Calculated properties

## LiNbO3-type MgO$_3$Ti, substitutional scandium impurity at the titanium site, 1 out of 8
r²SCAN results
total spin moment m$_s$ of the cell: 1 μB
largest local magnetic moment (spin contribution): 0.140 μB